Simulation summary

- RbCeAgS3 [Cmcm]: r²SCAN+rVV10 shifted to the HSE06 gap calculated onset above band gap 0.22 eV, onset of direct absorption at 10 per μm 2.30 eV, direct absorption at 589 nm 0.89 per μm, efficiency of an ideal solar cell 0.5 μm thick by direct absorption 17.9 %
- C₄H₄CuN₂O₄Re [P2₁/c, no. 14]: r²SCAN+rVV10 shifted to the HSE06 gap calculated onset above band gap 0.18 eV, onset of direct absorption at 10 per μm 2.75 eV, direct absorption at 589 nm 0.00 per μm, efficiency of an ideal solar cell 0.5 μm thick by direct absorption 12.7 %
- Al₂MnPo₄ [I4̄2m, no. 121]: r²SCAN+rVV10 shifted to the HSE06 gap calculated onset above band gap 0.09 eV, onset of direct absorption at 10 per μm 2.26 eV, direct absorption at 589 nm 7.8 per μm, efficiency of an ideal solar cell 0.5 μm thick by direct absorption 29.7 %
- PuIBrF [R3m, no. 160]: r²SCAN+rVV10 shifted to the HSE06 gap calculated onset above band gap 0.04 eV, onset of direct absorption at 10 per μm 2.88 eV, direct absorption at 589 nm 0.00 per μm, efficiency of an ideal solar cell 0.5 μm thick by direct absorption 7.4 %
- C₁₂H₁₂Cl₂N₂O₃ [P1̄, no. 2]: r²SCAN+rVV10 shifted to the HSE06 gap calculated onset above band gap 0.00 eV, onset of direct absorption at 10 per μm 3.08 eV, direct absorption at 589 nm 0.00 per μm, efficiency of an ideal solar cell 0.5 μm thick by direct absorption 3.4 %
- Na2SbAsTe4 [P2/m]: r²SCAN+rVV10 shifted to the HSE06 gap calculated onset above band gap 0.49 eV, onset of direct absorption at 10 per μm 1.61 eV, direct absorption at 589 nm 43 per μm, efficiency of an ideal solar cell 0.5 μm thick by direct absorption 17.8 %
- Ca₃N₂ [Pbcn, no. 60]: r²SCAN shifted to the HSE06 gap calculated onset above band gap 0.17 eV, onset of direct absorption at 10 per μm 3.49 eV, direct absorption at 589 nm 0.00 per μm, efficiency of an ideal solar cell 0.5 μm thick by direct absorption 13.1 %
- HfBaSe₃ [P1̄, no. 2]: r²SCAN+rVV10 shifted to the HSE06 gap calculated onset above band gap 0.03 eV, onset of direct absorption at 10 per μm 1.41 eV, efficiency of an ideal solar cell 0.5 μm thick by direct absorption 19.6 %
- CsNaOsO4 [I-4]: r²SCAN shifted to the HSE06 gap calculated onset above band gap 0.08 eV, onset of direct absorption at 10 per μm 2.71 eV, direct absorption at 589 nm 0.00 per μm, efficiency of an ideal solar cell 0.5 μm thick by direct absorption 6.2 %
- RhSbS [Pca2₁, no. 29]: r²SCAN shifted to the HSE06 gap calculated onset above band gap 0.33 eV, onset of direct absorption at 10 per μm 2.00 eV, direct absorption at 589 nm 16 per μm, efficiency of an ideal solar cell 0.5 μm thick by direct absorption 20.5 %
- InAlSe2 [Cm]: r²SCAN+rVV10 shifted to the HSE06 gap calculated onset above band gap 0.78 eV, onset of direct absorption at 10 per μm 2.10 eV, direct absorption at 589 nm 10 per μm, efficiency of an ideal solar cell 0.5 μm thick by direct absorption 13.0 %
- γ-Ag₃SI: r²SCAN shifted to the HSE06 gap calculated onset above band gap 0.48 eV, onset of direct absorption at 10 per μm 2.94 eV, direct absorption at 589 nm 2.5 per μm, efficiency of an ideal solar cell 0.5 μm thick by direct absorption 16.0 %
- Mg₂Rb₂SeS₂ [C2/m, no. 12]: r²SCAN+rVV10 shifted to the HSE06 gap calculated onset above band gap 1.17 eV, onset of direct absorption at 10 per μm 4.47 eV, direct absorption at 589 nm 0.00 per μm, efficiency of an ideal solar cell 0.5 μm thick by direct absorption 2.7 %
- Rb2Pd3Se4 [Fddd]: r²SCAN+rVV10 shifted to the HSE06 gap calculated onset above band gap 0.22 eV, onset of direct absorption at 10 per μm 2.18 eV, direct absorption at 589 nm 9.4 per μm, efficiency of an ideal solar cell 0.5 μm thick by direct absorption 22.6 %
- Ba6Bi3Sb [P21/c]: r²SCAN+rVV10 shifted to the HSE06 gap calculated onset above band gap 0.15 eV, onset of direct absorption at 10 per μm 1.74 eV, direct absorption at 589 nm 28 per μm, efficiency of an ideal solar cell 0.5 μm thick by direct absorption 27.9 %
- AgInSnSe4 [I-4]: r²SCAN+rVV10 shifted to the HSE06 gap calculated onset above band gap 0.04 eV, onset of direct absorption at 10 per μm 2.52 eV, direct absorption at 589 nm 5.7 per μm, efficiency of an ideal solar cell 0.5 μm thick by direct absorption 29.3 %
- C₃₈H₃₈O₂ [P1̄, no. 2]: r²SCAN+rVV10 shifted to the HSE06 gap calculated onset above band gap 0.04 eV, onset of direct absorption at 10 per μm 1.99 eV
- BeK₄P₂ [R3̄m, no. 166]: r²SCAN+rVV10 shifted to the HSE06 gap calculated onset above band gap 0.73 eV, onset of direct absorption at 10 per μm 2.98 eV, direct absorption at 589 nm 0.071 per μm, efficiency of an ideal solar cell 0.5 μm thick by direct absorption 9.2 %
- La₃Ca₂Si₃O₁₃ [P6₃/m, no. 176]: r²SCAN shifted to the HSE06 gap calculated onset above band gap 0.00 eV, onset of direct absorption at 10 per μm 2.13 eV, direct absorption at 589 nm 8.6 per μm, efficiency of an ideal solar cell 0.5 μm thick by direct absorption 31.8 %
- AuAgRbBr₆ [P1, no. 1]: r²SCAN+rVV10 shifted to the HSE06 gap calculated onset above band gap 0.35 eV, onset of direct absorption at 10 per μm 1.54 eV, direct absorption at 589 nm 15 per μm, efficiency of an ideal solar cell 0.5 μm thick by direct absorption 22.5 %
- Bi₂TlNa₂Rb₃ [P3m1, no. 156]: r²SCAN shifted to the HSE06 gap+SOC calculated onset above band gap 0.16 eV, onset of direct absorption at 10 per μm 0.81 eV, direct absorption at 589 nm 37 per μm, efficiency of an ideal solar cell 0.5 μm thick by direct absorption 9.7 %
- Li2Ni3O6 [P-1]: r²SCAN+U shifted to the HSE06 gap calculated onset above band gap 0.22 eV, onset of direct absorption at 10 per μm 2.35 eV, direct absorption at 589 nm 1.3 per μm, efficiency of an ideal solar cell 0.5 μm thick by direct absorption 17.8 %
- YTlTe₂ [R3̄m, no. 166]: r²SCAN+rVV10 shifted to the HSE06 gap calculated onset above band gap 1.50 eV, onset of direct absorption at 10 per μm 2.95 eV, direct absorption at 589 nm 0.022 per μm, efficiency of an ideal solar cell 0.5 μm thick by direct absorption 4.4 %
- MgSe₂ [R3̄m, no. 166]: r²SCAN shifted to the HSE06 gap calculated onset above band gap 0.17 eV, onset of direct absorption at 10 per μm 1.94 eV